Computed values

Mo<sub>3</sub>B<sub>2</sub> (P4/mbm) by GGA-PBEsol => density of electronic states g(E) within roughly 0.4 eV on either side of the Fermi level 0.525 states/eV per atom
Ca2AgZn3Sn4 (C222), Pb substituting for Sn (site 2 of 3), 1 in 12 by GGA-PBEsol => density of electronic states g(E) within roughly 0.4 eV on either side of the Fermi level 0.250 states/eV per atom
La<sub>2</sub>Al<sub>2</sub>Ge (Cmcm), neutral V<sub>La</sub> center (12-fold site), periodic cell with 30 atoms by GGA-PBEsol => density of electronic states g(E) within roughly 0.4 eV on either side of the Fermi level 0.672 states/eV per atom
La2AgZn4Ge3 (P-4m2), neutral Zn vacancy (site 3 of 3), 30-atom cell by r²SCAN => density of electronic states g(E) within roughly 0.4 eV on either side of the Fermi level 0.335 states/eV per atom
Hf<sub>4</sub>TaNbSe<sub>6</sub>Te<sub>6</sub> (P1) by HISS => density of electronic states g(E) within roughly 0.4 eV on either side of the Fermi level 0.300 states/eV per atom
Ca<sub>6</sub>Au<sub>5</sub>Cu (C2/m) by GGA-PBEsol => density of electronic states g(E) within roughly 0.4 eV on either side of the Fermi level 0.633 states/eV per atom
copper monoxide (P4<sub>2</sub>/mmc) by MGGAC => density of electronic states g(E) within roughly 0.4 eV on either side of the Fermi level 0.567 states/eV per atom
Ca<sub>3</sub>Ni<sub>3</sub>Ga<sub>8</sub> (P-1) by HSE => density of electronic states g(E) within roughly 0.4 eV on either side of the Fermi level 0.265 states/eV per atom